Q: What does PBEsol give for InAlP2 (space group Pmm2) (remark: without LO-TO splitting)?
A: The highest optical phonon frequency at Γ is 440 cm^-1.

Q: What does r2SCAN give for ScRhAu<sub>2</sub> (space group P4/mmm, No. 123) (+3% [110] uniaxial strain) (remark: without LO-TO splitting)?
A: The highest optical phonon frequency at Γ is 223 cm^-1.